DFT results

ZrTiTeSe₂S (P2/m) by OFR2 (remark: doubtful: it includes the strain energy of another functional's geometry) => mixing energy relative to ZrTiSe₂S₂ and ZrTiTe₂Se₂ in the P2/m structure 9.071 meV atom⁻¹